fluorinated anatase TiO<sub>2</sub> (101), terminal F density 5.2 nm⁻², bridging F density 5.2 nm⁻², Hf atom (bonded to 4 Cl, and to F of the surface) of intact adsorbed HfCl4, adsorbed at an areal density of 0.86/nm² by r²SCAN+rVV10 → shortest bond length Hf-Cl 2.30 Å, longest bond length Hf-Cl 2.33 Å, bond length Hf-F (to the surface) 2.37 Å, height above the adsorbate-free surface's top heavy atom 2.3 Å
hydroxylated bixbyite Y2O3(111), with 3.1 bridging OH per nm², Hf atom (in Cl3Hf; bonded to 3 Cl, and to 3 O of the surface) of reacted HfCl4 (split into Cl3Hf (on O and Y) and Cl (on Y)), coverage 0.52 per nm² by r²SCAN+rVV10 (remark: other products may be lower) → shortest bond length Hf-Cl 2.48 Å, longest bond length Hf-Cl 2.54 Å, shortest bond length Hf-O (to the surface) 2.03 Å, longest bond length Hf-O (to the surface) 2.12 Å, height above the adsorbate-free surface's top heavy atom 0.6 Å